r2SCAN+rVV10 gives Nb2Sb12Te21 [P1] (close dopant pair) a shortest Nb–Nb distance of 3.264 Å.

r2SCAN gives Ir4NbSn7 [Fd-3m] (far pair) a shortest Nb–Nb distance of 5.470 Å.